InKS₂ [R3m, #160] was studied in TPSSh, where its calculated lowest direct band-gap energy E_dir equals 2.966 eV.